First-principles data

Compound & Space group & measured & Functional & Remark & B$_{0}$ [GPa] \\
\hline
Cr$_{2}$MnAs$_{3}$ (chromium manganese arsenide) & P-3m1, no. 164 & - & SevenNet-0 (machine-learned potential) & - & 67 \\
Hf$_{2}$ZrSe$_{3}$Te$_{3}$ & P3m1, no. 156 & - & PBE+D3(BJ) & - & 31 \\
In$_{2}$AlP$_{2}$As & P3m1, no. 156 & - & DFT (PBE) & - & 62 \\
rock-salt InP & Fm-3m & bulk modulus = 130 GPa (6-coordinate, high-pressure phase) & PET-OMAD-S (machine-learned potential) & - & 80 \\
Co4N & Pm-3m & - & PET-OMat-S (machine-learned potential) & - & 213 \\
TiMoAl4 & Amm2 & - & EAM (force field) & doubtful: it relaxed to a cell whose proportions differ from the given one's by over 8% & 51 \\
LuIn2Al & P4/mmm & - & PW91 & - & 61 \\
TaNbN$_{2}$ (tantalum niobium nitride) & Imm2, no. 44 & - & MACE-MPA-0 (machine-learned potential) & - & 407 \\